Simulation summary

Formula; Space group; Case; Theory; Result
AgNCO; #63; -; r2SCAN+D3(BJ); d_max from O to its first coordination shell 1.241 Å
MgV₂O₅; #63; -1.2% strain applied along the [001] axis; DFT-r2SCAN; "d_max from O to its first coordination shell 2.031 Å; mean transverse normal strain 0.356 %"